Simulation summary

| crystal | space group | method | formation energy [eV/atom] |
|---|---|---|---|
| SrSiO2(OH)2 | Cc | r²SCAN | -2.44 |